Computed values

Within MGGAC, YAlO3 (space group R-3c) (biaxial ε∥ = -1.2%, (0001) plane) is found to have a calculated band gap of 6.10 eV. InAl3Se4 (space group P63mc) was studied in r²SCAN+D3(BJ) (remark: without LO-TO splitting), where its top zone-centre optical mode equals 457 cm⁻¹. Within DFT-PBEsol, Ca2Al2Se5 (space group Ima2) is found to have a calculated band gap of 0.92 eV. Li2InI3 (space group P-4m2) (at a pressure of 4 GPa) was studied in DFT-r2SCAN, where its lattice parameter a equals 4.112 angstrom, its unit-cell edge length c equals 10.41 angstrom, its mass per unit volume equals 4.807 g/cc, its mean nearest-neighbour distance equals 2.765 angstrom and its mean bond length between the In site and its 8 nearest neighbours equals 3.504 angstrom.